[rev-vdW-DF2] O diffusion in bulk Cu (remark: the same calculation in r2SCAN missed its lab check): diffusion activation energy Q, including any defect formation = 0.51 eV
[DFT (r2SCAN)] zinc-blende InP in F-43m, Sn migration by the interstitial mechanism, path: the lowest for long-range travel, charge 0 (remark: a rival form or path lies close; this method missed its lab check): ΔV_m (> 0 if the migration barrier rises under compression) = 0.1 Å^3, dE_m/dε for in-plane biaxial strain, (001) plane (ε > 0 in tension, min. over orientations) = -43 meV/%, strain derivative of the migration barrier for biaxial strain in the (001) plane (tensile positive), maximum over orientations = 21 meV/%, lower limit over orientations of the slope of hopping barrier versus tensile strain, uniaxial loading along [110] = -41 meV/%, highest change in migration barrier per unit tensile strain over all orientations, uniaxial stress along [110] = 10 meV/%
[hybrid DFT (HSE06)] A-lanthanum sesquioxide, C_O defect, net spin 0 μB at charge +6 and 1 μB at charge +5, in a metastable form at charge +5 (remark: it has rearranged away from the named sites; one charge is never the lowest (negative U); an unsure charge correction; one vibration describes it poorly; the host also self-traps holes; such values missed their lab check): PL band width W(0 K) for hole capture by the +5 state = 0.37 eV
[ωB97M(2) with measured sublimation enthalpies] the reaction Ni(EtCp)2(g) + 28 N2O(g) → Ni(s) + 14 CO2(g) + 9 H2(g) + 28 N2(g) (remark: the same calculation in ωB97M-V missed its lab check): enthalpy change of the reaction at 298 K = -82.23 eV
[HSE06 on r2SCAN geometries] a-InGaZnO (In:Ga:Zn = 1:2:1), O atom (bonded to 4 In at 2.10 to 2.23 Å), defect-free, quenched sample 5 (remark: such values missed their lab check; a learned potential made the glass): oxygen-17 quadrupolar coupling C_Q = -2.44 MHz
[G0W0@ωB97X-D3(BJ)//ωB97X-D3(BJ)] gaseous Ru(allyl)(cod), name: (allyl)(1,5-cyclooctadiene)ruthenium (remark: not checked against measurements): ionization energy of occupied level 25, counted from the highest, degenerate levels grouped = 21.2 eV, ionization energy of occupied level 26, counted from the highest, degenerate levels grouped = 21.8 eV, ionization energy of occupied level 27, counted from the highest, degenerate levels grouped = 24.1 eV, ionization energy of occupied level 28, counted from the highest, degenerate levels grouped = 24.6 eV, ionization energy of occupied level 29, counted from the highest, degenerate levels grouped = 25.7 eV
[rev-vdW-DF2 with HSE06 band edges] ordered Mg0.75Cd0.25Te in P-43m, Hf_Cd defect, an ordered alloy, with the pure elements as reservoirs (remark: not checked against measurements): formation energy ΔE_f with the Fermi level at the center of the bandgap = 1.07 eV, stable charge state q at midgap E_F = 2 e
[harmonic transition-state theory on r2SCAN+rVV10//rev-vdW-DF2] the reaction Si3H8* → SiH3SiHSiH3* + H* on Ni/Si-terminated NiSi(111) precovered with 0.6 iPr-dad per nm², 1.54 nm² cell, iPr-dad: 1,4-diisopropyl-1,4-diazabutadiene (remark: the same calculation in rev-vdW-DF2 missed its lab check on clean surfaces' barriers; an adsorbed state may be short-lived; getting through the layer probably has a higher barrier; no saddle, as the path falls straight to the products): log₁₀ of the forward rate constant k_f (s⁻¹) at 200 °C = 13.0, log₁₀ of the forward rate constant k_f (s⁻¹) at 300 °C = 13.1, log₁₀ of the forward rate constant k_f (s⁻¹) at 400 °C = 13.1
[LAK on r2SCAN geometries] a-InGaZnO (In:Ga:Zn = 4:1:1), Zn atom (bonded to 4 O; 3.55 Å from the defect) at an O vacancy (charge 0; the missing O was bonded to 2 In, 1 Ga and 1 Zn; nearest metals Zn at 1.7 Å, Ga at 2.0 Å, In at 2.4 Å, In at 2.6 Å and Ga at 3.2 Å) (remark: such values missed their lab check; a learned potential made the glass): ⁶⁷Zn quadrupole coupling C_Q (eQV_zz/h) = -17.3 MHz
[DFT-PBEsol] Pd at the coincidence interface of Ir(111) with Ti-terminated TiN(111), one solute atom per 1.02 nm², matched at 16:13 surface cells, rotated by 13.9°, TiN strained by 0.8% and 0.8% (remark: the same calculation in r2SCAN missed its lab check; an idealized interface, with no sites tried inside the TiN; the conductor would break within itself first): Rice-Wang change in work of separation per solute atom, solute on the TiN fracture surface (negative if embrittling) = -0.62 eV
[PBEsol ΔSCF on r2SCAN+rVV10 geometries] (101)-oriented α-cristobalite SiO2 with surface concentrations of 2.4 × 10¹⁴ OSi(CH3)3/cm² and 2.4 × 10¹⁴ OH/cm², C atom (in a molecule with no bond to the surface; bonded to 2 H and 2 C; one of 2 alike) of intact adsorbed 3-hexyne, coverage 0.61 per nm² (remark: its lab check passed, but had no case like this; one of several forms of this termination; at best metastable, as a reacted form is lower): C 1s BE (vs. E_vac of the adsorbate-free surface, one-point calibration to experiment) = 290.59 eV
[HSE06 on r2SCAN geometries] non-crystalline Ga-Zn oxide of metal composition Ga:Zn = 2:1, H atom (neighbours Ga at 1.62 Å (which has 3 O), Ga at 1.75 Å (4 O); nearest O at 2.53 and 2.58 Å) at an O vacancy with one H 3.6 Å away (charge 0; as H on metal; the missing O was bonded to 2 Ga and 1 Zn; the metals nearest to the vacant site are Ga at 1.6 Å, Ga at 1.8 Å, Zn at 2.1 Å, Ga at 3.2 Å and Ga at 3.3 Å) (remark: a learned potential made the glass; this form is never the stable one in HSE06): s-like net spin within the atom's PAW radius = 0.000 electrons
[HSE06-D3(BJ) on r2SCAN+rVV10 geometries] lone Se atom on free-standing graphene missing two adjacent carbon atoms (remark: r2SCAN+rVV10 missed the one such barrier measured; bonds of the sheet break open; partly strain, at r2SCAN+rVV10's lattice constant): transition-state energy for permeation relative to the free atom = -5.06 eV
[hybrid DFT (HSE06)] β-gallium sesquioxide, nearest-neighbor Li_Ga–Ti_Ga pair, charge +2, spin 3/2, on the Ga site with 4 O at a mean 1.84 Å and the Ga site with 6 O at a mean 2.00 Å, about Cs symmetry, nucleus: O with 1 Li at 1.89 Å and 2 Ga at 1.89 to 2.01 Å, 2.99 Å from the atom with the most spin, mean of 2 alike (remark: the ground state is unsure): p contribution to the site's PAW-sphere spin magnetisation = 0.663 electrons
[PBE0-D3(BJ)/SMD//B3LYP-D4 with 12 explicit outer waters] formation of [WO(C7H4O3)(OH)2(H2O)] from [WO2(OH)2(H2O)2] and C7H6O3 in aqueous solution with release of 2 H2O, ligand, in any protonation state: salicylate (remark: not checked against measurements, and ωB97M-V/SMD's mean absolute error on binding constants is 2.5 log units): log10(K_eq) at T = 25 °C = 3.2
[transition-state theory on r2SCAN+rVV10] isolated Sn atom on the clean (10-10) surface of wurtzite-phase ZnO (remark: this method missed its lab check on barriers; the adatom is metastable, as it's lower once it enters or rearranges the surface; assumes that the spin changes freely along the path; the prefactor is assumed, and may be tenfold off): jump rate per path along the easiest diffusion direction at 25 °C = 9.9e+08 s⁻¹, jump rate per path along the easiest diffusion direction at 100 °C = 6.6e+09 s⁻¹, jump rate per path along the easiest diffusion direction at 250 °C = 5.7e+10 s⁻¹, jump rate per path along the easiest diffusion direction at 400 °C = 1.9e+11 s⁻¹
[DFT (r2SCAN)] amorphous In-Zn oxide (In:Zn = 1:1), O atom (bonded to 2 In and 1 Zn; 2.79 Å from the defect) at an O vacancy holding two H (charge 0; as two H on metals; the missing O was bonded to 3 In; nearest metals In at 1.9 Å, In at 2.3 Å, In at 2.4 Å, Zn at 3.2 Å and Zn at 3.3 Å) (remark: not checked against measurements; a learned potential made the glass; includes a lasting rearrangement of the glass; with the core hole its sign may differ): initial-state chemical shift of the O 1s binding energy from its mean in the defect-free film = -0.44 eV, ΔE_B(O 1s, initial state) with respect to the same site in the defect-free cell = -0.25 eV
[r2SCAN+rVV10] Ba,W-codoped polar orthorhombic Hf0.5Zr0.5O2 (Pca2₁) with 3.12% Ba and 3.12% W on the cation sites, stress-free, one quasi-random Hf15Zr15BaWO64 cell: ECN of W = 6.1, average length of bonds to W = 1.968 Å, ECN of O = 3.3, average length of bonds to O = 2.128 Å
[PBEsol ΔSCF on r2SCAN geometries] sapphire (aluminum(III) oxide), nearest-neighbor Y_Al–V_Al pair, charge -3, atom: Y with 7 O at 1.98 to 2.84 Å, part of the defect (remark: such values missed their lab check, which had only other elements): Y 3d XPS chemical shift vs. Y on the Al site (q = 0) = -1.22 eV
[rev-vdW-DF2//r2SCAN+rVV10] GaN(10-10) terminated by one NH2 per top Ga and one H per top N, loaded with 2.0 HCl/nm², reaction HCl(g) → HCl(surface, split or whole), 0.99 nm² cell (remark: not checked against measurements): mean energy change of the reaction on going from zero to this coverage = -1.63 eV, mean energy change of the reaction on going from 1.0 nm⁻² to this coverage = -1.74 eV
[ωB97M-V/SMD//B3LYP-D4] aqueous reaction of water with the TiO2 model cluster Ti(OH)3-OTi(OH)3 that breaks the Ti–O bond, no further explicit waters, etchant at 1 mol/L, hydrolysis (remark: this method missed its lab check; the metal has fewer neighbors than in many solids, so may react far more easily than its film; the metal may hold too few waters; ωB97M-V's barriers on metals are below measured ones; forms with a further bridge, which can be much lower, were left out): Gibbs free energy of activation ΔG‡ at 25 °C for the greatest climb from the reactants or any previously reached minimum = 45.8 kJ/mol, common logarithm of the transition-state theory (TST) rate per bond per second in pure water at 25 °C = 4.8
[PBEsol ΔSCF on r2SCAN+rVV10 geometries] fluorinated m-HfO2(-111) slab with 18.3 F atoms per nm² of surface, N atom (bonded to 2 C and Sn, and to Hf of the surface; one of 2 alike) of intact adsorbed Sn(NMe2)4, coverage 0.76 per nm² (remark: not checked against measurements; the surface is metastable, as it has a lower form; a bond of the surface opens): N 1s BE shift vs. N bonded to 2 C and Sn in Sn(NMe2)4(g) = 2.55 eV
[DFT (r2SCAN)] O grain boundary diffusion along the Σ9 (221)[1-10] symmetric tilt boundary in fcc Au (remark: this method missed its lab check): energy difference between substitutional O and the most stable state of O there = 0.38 eV, energy penalty for interstitial occupancy by O relative to its most stable state there = 0.00 eV
[one-shot HSE06 on r2SCAN+rVV10 orbitals and geometries] 7-cation-layer free-standing (100) slab of NaCl-type MgO (Fm-3m), 3×3 cell, bare, doped with 1 Sr for Mg per 79 Å² cell, dopants in the second cation layer (remark: not checked against measurements; the k-mesh can miss a band edge): E_vac − E_VBM at the surface closest to the dopants = 6.29 eV, IP (far surface) = 6.25 eV, electron affinity (EA) at the face closest to the dopants = 1.21 eV, electron affinity of the far surface = 1.17 eV, calculated band gap E_g (counting any surface states) = 5.08 eV